Computed values

DFT-HSE06 run on orthorhombic Bi2MoO5Br2 in Amm2 finished: calculated least direct gap = 2.84 eV